At the ωB97M-V//ωB97X-D3(BJ) level, gaseous GaMe3(PH3) (name: trimethyl(phosphine)gallium) (remark: not checked against measurements; the ion is at best metastable) shows an anion VDE of 0.86 eV.
According to ωB97M-V//ωB97X-D3(BJ), gaseous Sc(NH2) (name: amidoscandium) (remark: not checked against measurements; spin-contaminated) has an anion VDE of 0.57 eV.